[PBE] lithium tantalum niobium sulfide Li2TaNbS6 in No. 148, uniaxial strain ε = -1% along [0001]: calculated electronic band gap = 0.00 eV
[PBE0@PBE] lithium lead oxide Li8PbO6 in No. 148, uniaxial strain ε = -1.6% along [0001]: calculated electronic band gap = 4.88 eV